DFT (PBEsol) predicts that the (100) face of BaPd2Al5 [Immm, orthorhombic] (10.4 Å thick layer) has a surface energy per unit area of 1.23 J m⁻².
DFT (PBEsol) predicts that the (100) face of PtNi8 [I4/mmm, tetragonal] (7.5 Å thick layer) has a surface energy per unit area of 2.55 J m⁻².
HSE06 hybrid DFT predicts that the (110) face of Ti3FeRh2 [P4/mmm, tetragonal] (4.1 Å thick layer) (remark: doubtful: it includes the strain energy of another functional's geometry) has a surface energy per unit area of 2.28 J m⁻².
r2SCAN meta-GGA gives the (001) face of La2Rh2Zn [C2/c, monoclinic] (7.7 Å thick layer) a surface energy per unit area of 1.27 J m⁻².
SOGGA gives the (0001) face of Co3Ga2Al2 [R-3m, rhombohedral] (19.2 Å thick layer) a surface energy per unit area of 1.70 J m⁻².
mBEEF gives the (110) face of TiW3 [Fm-3m, cubic] (4.4 Å thick layer) (remark: doubtful: it includes the strain energy of another functional's geometry) a surface energy per unit area of 2.92 J m⁻².
r2SCAN meta-GGA gives the (110) face of Ge2STe [P21/m, monoclinic] (9.9 Å thick layer) a surface energy per unit area of 0.24 J m⁻².
HISS gives the (110) face of Ti3Mo2Pt [P4/mmm, tetragonal] (4.4 Å thick layer) (remark: doubtful: it includes the strain energy of another functional's geometry) a surface energy per unit area of 2.47 J m⁻².